## MgSrBaS3 in Pnma, #62
r2SCAN+rVV10 results
ΔEf: -2.18 eV atom⁻¹

## Hg3CdSe4 in Pmn21
r2SCAN+rVV10 results
ΔEf: -0.35 eV atom⁻¹

## RhAgS2 in P2_1/m, #11
r2SCAN results
ΔEf: -0.47 eV atom⁻¹

## MgK2H4 in I4/mmm, #139
r2SCAN results
ΔEf: -0.35 eV atom⁻¹

## K3Sm(PO4)2 in P21/m
r2SCAN results
ΔEf: -2.82 eV atom⁻¹

## Fe4ZnMgO8 in R3m, #160
r2SCAN+U results
ΔEf: -1.90 eV atom⁻¹

## SnCoZnO4 in Imma, #74
r2SCAN+U results
ΔEf: -1.70 eV atom⁻¹

## WTa12O33 in C2, #5
r2SCAN results
ΔEf: -3.03 eV atom⁻¹

## InSr in Fdd2, #43
r2SCAN results
ΔEf: -0.56 eV atom⁻¹

## manganese selenogallate (MnGa2Se4) in I-42m, #121
r2SCAN results
ΔEf: -0.78 eV atom⁻¹

## huntite-type ytterbium aluminium borate
r2SCAN results
ΔEf: -3.02 eV atom⁻¹

## rubidium metatitanate (Rb2TiO3) in Cmce, #64
r2SCAN results
ΔEf: -2.62 eV atom⁻¹

## Ti2MnSr3O9 in P-3m1, #164
r2SCAN+U results
ΔEf: -3.16 eV atom⁻¹

## In3GaTe4 in I-42m
r2SCAN+rVV10 results
ΔEf: -0.36 eV atom⁻¹

## CoSnB2O6 in R-3, #148
r2SCAN+U results
ΔEf: -2.21 eV atom⁻¹

## InFe2CuSe4 in I-42m, #121
r2SCAN results
ΔEf: -0.43 eV atom⁻¹

## In2HgCu2S5 in Cm, #8
r2SCAN results
ΔEf: -0.55 eV atom⁻¹

## antifluorite Li2S in Fm-3m
r2SCAN results
ΔEf: -1.51 eV atom⁻¹
observed: formation enthalpy = -441.4 kJ/mol (298.15 K)

## SnAg2Te2S in Cmc2_1, #36
r2SCAN+rVV10 results
ΔEf: -0.16 eV atom⁻¹

## Eu2Mg3H10 in C2/m
r2SCAN results
ΔEf: -0.43 eV atom⁻¹

## KCeSe4 in P4/nbm
r2SCAN+rVV10 results
ΔEf: -1.36 eV atom⁻¹

## CrB-type scandium monosilicide
r2SCAN results
ΔEf: -0.87 eV atom⁻¹

## BaAsS2 in P2_1/c, #14
r2SCAN+rVV10 results
ΔEf: -1.36 eV atom⁻¹

## BiCa2O4 in Pbam, #55
r2SCAN results
ΔEf: -2.33 eV atom⁻¹